DFT results

Crystal	Case	Functional	Q_Bader(Pb), mean [e]	Q_Bader(Hf), mean [e]	Q_Bader(O), mean [e]
antipolar Pbca phase of HfO2 with Pb substituted on 6.25% of the cation sites and 3.12% of the O sites vacant for charge compensation	fully relaxed Hf30Pb2O62 supercell, one special quasi-random structure	r2SCAN+rVV10	1.36	2.72	-1.36